Simulation summary

Ruddlesden-Popper phase Ca₄Ti₃O₁₀, (001) film at +2% biaxial strain, space group Pc, the ideal Ruddlesden-Popper cell's axes a ≤ b by PBEsol on r2SCAN+rVV10 geometries (remark: not checked against measurements; the Ruddlesden-Popper cell can't hold tilts that may lower it) => average BEC of O along a -2.83 e, average O Born charge Z* parallel to b -2.83 e, average Born effective charge of O along the c axis -2.82 e
8-formula-unit SrTiO₃ perovskite supercell with 1 Ba substituted for Sr and 1 Zr for Ti, one quasi-random cell, stress-free, space group R3, pseudocubic axes a ≤ b ≤ c by PBEsol on r2SCAN+rVV10 geometries (remark: not checked against measurements) => average BEC of O along a -3.05 e, average O Born charge Z* parallel to b -3.05 e, average Born effective charge of O along the c axis -3.05 e
perovskite CaTiO₃:Bi,Li (1 Bi_Ca + 1 Li_Ca per 8 f.u.), lowest-energy configuration found, zero stress, space group Pm, pseudocubic axes with a ≤ b ≤ c by PBEsol on r2SCAN+rVV10 geometries (remark: not checked against measurements) => average BEC of O along a -3.11 e, average O Born charge Z* parallel to b -3.08 e, average Born effective charge of O along the c axis -2.96 e
8-formula-unit BaTiO₃ perovskite supercell with 2 Sr substituted for Ba and 2 Zr for Ti, a single stress-free quasirandom cell with Cm symmetry, pseudocubic lattice constants a ≤ b ≤ c by PBEsol on r2SCAN+rVV10 geometries (remark: not checked against measurements) => average BEC of O along a -2.99 e, average O Born charge Z* parallel to b -2.99 e, average Born effective charge of O along the c axis -2.79 e
perovskite SrHfO₃:La,Na (1 La_Sr + 1 Na_Sr per 8 f.u.), lowest-energy configuration found, zero stress, space group Pm, pseudocubic axes with a ≤ b ≤ c by PBEsol on r2SCAN+rVV10 geometries (remark: not checked against measurements) => average BEC of O along a -2.73 e, average O Born charge Z* parallel to b -2.73 e, average Born effective charge of O along the c axis -2.75 e
8-formula-unit BaTiO₃ perovskite supercell with 2 La substituted for Ba and 2 Ga for Ti, a single stress-free quasirandom cell with Cm symmetry, pseudocubic lattice constants a ≤ b ≤ c by PBEsol on r2SCAN+rVV10 geometries (remark: not checked against measurements) => average BEC of O along a -3.04 e, average O Born charge Z* parallel to b -2.98 e, average Born effective charge of O along the c axis -2.98 e
NaCl-type CaO with 2 Sr substituted for Ca per 16 formula units, one quasi-random cell, stress-free, space group Fmmm, pseudocubic axes a ≤ b ≤ c by PBEsol on r2SCAN+rVV10 geometries (remark: not checked against measurements) => average BEC of O along a -2.37 e, average O Born charge Z* parallel to b -2.37 e, average Born effective charge of O along the c axis -2.37 e
perovskite CaTiO₃:Bi,Na (1 Bi_Ca + 1 Na_Ca per 8 f.u.), lowest-energy configuration found, zero stress, space group Pm, pseudocubic axes with a ≤ b ≤ c by PBEsol on r2SCAN+rVV10 geometries (remark: not checked against measurements) => average BEC of O along a -3.17 e, average O Born charge Z* parallel to b -3.14 e, average Born effective charge of O along the c axis -3.10 e